DD-PBE0 on HSE06 geometries run on 4H-SiC (space group P63mc), P on Si's site next to a vacancy of Si, 4H polytype, charge 0, spin 3/2, on the hexagonal site of Si and the quasi-cubic site of Si, about Cs symmetry, nucleus: Si with 4 C at 1.83 to 1.91 Å, 1.83 Å from the atom with the most spin finished: atomic spin population (Voronoi partitioning) = 0.011 electrons
HSE06 run on quartz (silica) (space group P3₂21, no. 154), cadmium at the silicon position, net spin moment: 4 μB for charge +2, 3 μB for charge +1, metastable defect configuration for charge +1 (remark: the same atoms are lower as another defect; the spin is unsure; from an extrapolated curve; such values missed their lab check) finished: structural relaxation energy of the q = +2 state from the atomic positions of the q = +1 state = 1.07 eV, Huang–Rhys factor for lattice relaxation after the charge-state change +1 → +2, evaluated in charge state +2 = 37
r2SCAN run on Si3Ge (P-4m2) with Ga on 3.12% of the Ge sites (3.8×10²⁰ cm⁻³), ordered alloy, periodic array of neutral dopants, at the undoped r2SCAN lattice, no spin-orbit coupling (remark: the same calculation in HSE06 missed its lab check) finished: calculated carrier-induced bandgap shift at matched hole density (undoped host, uniform neutralising background) = 0.008 eV, m*h,opt of the undoped host at matched carrier density with jellium compensation = 0.324 mₑ, unscreened plasma energy of the undoped host at the same hole concentration with a jellium background = 1.27 eV
a collision-limit estimate on r²SCAN-D4//PBE0-D3(BJ) run on gas-phase reaction Ga(OH)2 → Ga(OH) + OH (remark: not checked against measurements) finished: log10 of an upper bound on the high-pressure rate constant in s⁻¹ at 200 °C = -7.6, log10 of an upper bound on the high-pressure rate constant in s⁻¹ at 300 °C = -3.3, log10 of an upper bound on the high-pressure rate constant in s⁻¹ at 400 °C = -0.3
PBEsol ΔSCF on r²SCAN+rVV10 geometries run on Si(100)-(2×1), with one H on each dimer atom, N atom (in FN; bonded to F, and to 2 Si of the surface) of reacted NF3 (split into FN (on Si) and 2 × F (on Si)), coverage 0.85 per nm² (remark: not checked against measurements; other products may be lower; less sure, as electrons probably drifted into a level that the hole pulls down) finished: N 1s BE shift from N with 3 bonded F neighbors in NF₃ vapor = -10.34 eV
HSE06 run on interstitial H near the interface of Si4O5N2 on Si(001), 0.1 Å into the Si from interface 1, bonded to 1 N at charge +1, bonded to 1 Si at charge -1 (remark: one site in one model; this method missed its lab check; includes rebonding) finished: total mass-weighted displacement, +1/-1 = 5.3 amu^½ Å
r2SCAN run on B-doped Σ9 (221)[11̄0] symmetric tilt grain boundary of fcc Rh, most stable site, solute coverage of 1 atom per 0.87 nm² finished: minimum B-Rh distance from the solute = 2.09 angstrom, atoms-in-molecules (AIM) charge of the B solute atom = 0.17 e, atomic volume of the B solute (Voronoi) = 10.0 Å3
rev-vdW-DF2 run on COS on Ru(0001)-(1×1)-H with H in fcc hollow sites, adsorbed as the whole molecule, 0.99 per square nanometre (remark: partly dissociated, with a bond stretched by over 18%; at best metastable, as a reacted form is lower in r2SCAN+rVV10) finished: shortest bond from adsorbate C to surface Ru = 2.05 angstrom
transition-state theory on r²SCAN-D4//PBE0-D3(BJ) run on gas-phase reaction Si2H6 + H2O → SiH3(OH) + SiH4 (remark: not checked against measurements; the barrier from the reactants' complex may be much higher) finished: log10 of the reaction frequency per molecule (s⁻¹) in 100 Pa of co-reactant at 200 °C = -13.2, log10 of the reaction frequency per molecule (s⁻¹) in 100 Pa of co-reactant at 300 °C = -10.2, log10 of the reaction frequency per molecule (s⁻¹) in 100 Pa of co-reactant at 400 °C = -8.2
ωB97M-V/SMD//B3LYP-D4 with 12 explicit outer waters plus a DLPNO-CCSD(T) correction found without them run on reaction [Ir(OH)₂(H₂O)₄]⁺(aq) ⇌ [Ir(OH)₃(H₂O)₃](aq) + H⁺(aq) (remark: the same calculation in ωB97M-V/SMD missed its lab check; the method's mean absolute error on like measurements is 1.9 log units) finished: ionisation constant pKa at 25 °C = 5.5
RPBE//r²SCAN+rVV10 run on a-HfO₂ surface after ligand exchange of 1.7 OH/nm² by Cl, starting from 6.7 OH/nm², 1.20 nm² slab cell (remark: a rebuilt layer, which a real surface needn't reach; one patch of a glass that a learned potential made) finished: vacuum level shift relative to the unmodified surface, referenced to the electrostatic potential deep in the slab = 0.57 eV
LDA run on TiO₂ in the rutile structure with Ti partially replaced by Ga and Ta (3 and 3, respectively, in 8 formula units), one quasi-random arrangement, cell and ions relaxed, Imm2, parent rutile cell axes chosen with a ≤ b (remark: the same calculation in r2SCAN+rVV10 missed its lab check; undoped rutile TiO2 comes out much too soft) finished: soft-mode wavenumber along a = 65 cm-1, soft-mode frequency along the b axis = 65 cm-1, soft-mode frequency (E ∥ c) = 295 cm-1, soft-mode dielectric strength normalised to the sum over all polar phonons (E ∥ a) = 0.14, fraction of the b-axis ionic permittivity due to the soft mode = 0.14, soft-mode dielectric strength normalised to the sum over all polar phonons (E ∥ c) = 0.82
PBEsol on r²SCAN geometries run on iridium (space group Fm3̄m, no. 225), Al replacing Ir at the peak of the γ-surface path for a 1/6[112̄] displacement on (111) (remark: not checked against measurements) finished: E_seg at the site nearest the fault plane, negative for binding = -0.106 eV, E_seg at the most stable site near the fault, negative for binding = -0.084 eV
r²SCAN+rVV10//rev-vdW-DF2 run on the reaction CHCHCHC* → CHCHC* + CH* on Si-terminated HfSi(210) (axes b < c < a) (remark: not checked against measurements) finished: reaction energy with each species adsorbed separately = 0.22 eV
RPBE + dilute-defect thermodynamics run on Al₃Lu (space group Pm3̄m, no. 221), antisite lutetium on the aluminum sublattice (remark: not checked against measurements) finished: apparent activation energy of defect formation at 300 °C in the perfectly stoichiometric compound = 1.92 eV, E_f^eff (300 °C, 0.2 at.% excess Al) = 3.30 eV, E_f^eff (300 °C, 0.2 at.% excess Lu) = 0.00 eV
HSE06 run on ferroelectric orthorhombic zirconia, hafnium at the zirconium position finished: d_min(Hf–O), q = +2 = 2.00 angstrom, Hf displacement from the ideal lattice site, charge state +2 = 0.30 angstrom, d_min(Hf–O), q = 0 = 2.05 angstrom, Hf displacement from the ideal lattice site, charge state 0 = 0.01 angstrom
r²SCAN+rVV10 run on Ca-Sn co-doped wurtzite GaN with 25% Ca and 25% Sn on the cation sites, zero external stress, random alloy modelled by one Ga₂₄Ca₁₂Sn₁₂N₄₈ SQS, no domain walls (remark: not checked against measurements; the gap is narrow, which makes responses unsure) finished: piezoelectric coefficient e33 = 1.27 C/m2, piezoelectric coefficient e31 = -0.53 C/m2, piezoelectric coefficient e15 = -0.35 C/m2, piezoelectric stress constant e31,f of a clamped thin film = -1.11 C/m2
ωB97M-V/C-PCM//B3LYP-D4 run on HO₂⁻-mediated Si–H bond oxidation of the Si model cluster SiH(SiH₃)₂–H in water, with 3 extra water molecules treated explicitly, 1 mol L⁻¹ etchant, oxidation via a multistep mechanism (remark: this method missed its lab check) finished: Gibbs free energy of the reactant complex relative to the separated reactants at 25 °C = 24.3 kJ/mol, ΔG‡(TS1) vs. separated reactants (Si–O formation, 25 °C) = 23.9 kJ/mol, Gibbs free energy of the intermediate (adduct) relative to the separated reactants at 25 °C = 13.3 kJ/mol, Gibbs free energy of the product complex relative to the separated reactants at 25 °C = -414.5 kJ/mol
r²SCAN+rVV10 run on Ca-Zr co-doped wurtzite GaN with 8.33% Ca and 8.33% Zr on the cation sites, stress-free, Ga₄₀Ca₄Zr₄N₄₈ SQS supercell, one configuration (remark: not checked against measurements) finished: piezoelectrically stiffened longitudinal sound velocity along the c axis = 7.34 km/s
a collision-limit estimate on r²SCAN-D4//PBE0-D3(BJ) run on gas-phase reaction ZrF4(PH3) → ZrF4 + PH3 (remark: not checked against measurements) finished: log10 of an upper bound on the high-pressure rate constant in s⁻¹ at 200 °C = 12.3, log10 of an upper bound on the high-pressure rate constant in s⁻¹ at 300 °C = 13.1
transition-state theory with Eckart tunneling on CCSD(T)//ωB97X-D3(BJ) run on gas-phase ligand exchange between SiH₃N(CH₃)₂ and BCl₃ to form SiH₂ClN(CH₃)₂ and BHCl₂ (remark: not checked against measurements) finished: log₁₀ of the rate coefficient in cm³ molecule⁻¹ s⁻¹ at 100 °C in the high-pressure limit = -22.3, log₁₀ of the rate coefficient in cm³ molecule⁻¹ s⁻¹ at 200 °C in the high-pressure limit = -20.8, log₁₀ of the rate coefficient in cm³ molecule⁻¹ s⁻¹ at 300 °C in the high-pressure limit = -19.8, log₁₀ of the rate coefficient in cm³ molecule⁻¹ s⁻¹ at 400 °C in the high-pressure limit = -19.1
r²SCAN on HSE06 geometries run on sinoite (disilicon dinitride oxide), iron at the silicon position, +1 charge state, S = 3/2, symmetry close to C1 (remark: the ground state is unsure) finished: total net spin on iron atoms = 2.55 electrons, total net spin on nitrogen atoms = 0.19 electrons, total net spin on oxygen atoms = 0.17 electrons, total net spin on silicon atoms = 0.08 electrons
CCSD(T)//PBE0-D3(BJ) run on gas-phase reaction InI3 + H2O → InI2(OH) + HI (remark: not checked against measurements) finished: enthalpy of reaction at 298 K = 112.1 kJ/mol
harmonic transition-state theory on r²SCAN+rVV10//rev-vdW-DF2 run on surface decomposition of TiHI₃* to TiI₃* + H* on the Al termination of Al₃Ti(110) (remark: the same calculation in rev-vdW-DF2 missed its lab check on barriers; the saddle has no imaginary mode on a rigid slab) finished: log10 of the forward rate constant in s⁻¹ at 200 °C = 8.4, log10 of the forward rate constant in s⁻¹ at 300 °C = 9.2, log10 of the forward rate constant in s⁻¹ at 400 °C = 9.8, log10 of the site-normalized backward rate constant in s⁻¹ at unit coverages, 300 °C = 10.2